DFT results

P4/mmm K2PdCl4(100) on Pnma TlAgTe(100) / r2SCAN+rVV10 / interface separation energy 0.36 J m⁻² / shortest nearest-neighbor distance across the interface 3.19 Å / interface dipole Δ -0.95 eV
Fe(110) covered by YScO3(001) / r2SCAN+rVV10 (remark: an idealized interface; this method failed its lab check) / ion-clamped inverse interfacial capacitance Ci⁻¹ -1.3 m²/F / clamped-ion EOT penalty -0.5 Å
Sr5Si3 deposited on InGaAs2(110) / r²SCAN / interfacial energy γ -0.71 J m⁻²
YIr2 deposited on SiGe(110) / r2SCAN with HSE06 band edges (remark: this method failed its lab check) / n-type Schottky barrier height 0.62 eV / p-type Schottky barrier height 0.42 eV
cubic GeTe(111) covered by TaSi2(0001) / r2SCAN+rVV10 (remark: this method failed a lab check: work of separation) / interface separation energy 1.55 J m⁻²
Ba4As2O(001) covered by Hf3Si2(100) / r2SCAN+rVV10 (remark: this method failed a lab check: work of separation) / interface separation energy 1.81 J m⁻²
junction between In0.375Al0.5Ga0.125As and AlAs0.3125Sb0.6875, coherently strained to (001)-oriented InP / HSE06 with spin–orbit coupling / Ec(AlAs0.3125Sb0.6875) - Ec(In0.375Al0.5Ga0.125As) 0.388 eV / Ev(In0.375Al0.5Ga0.125As) - Ev(AlAs0.3125Sb0.6875) -0.440 eV / calculated bandgap of In0.375Al0.5Ga0.125As 1.375 eV / calculated bandgap of AlAs0.3125Sb0.6875 1.324 eV
SrTiN2(001) covered by hexagonal MoS2(0001) / r2SCAN+rVV10 / interface separation energy 0.59 J m⁻² / shortest nearest-neighbor distance across the interface 3.22 Å / interface dipole Δ 1.85 eV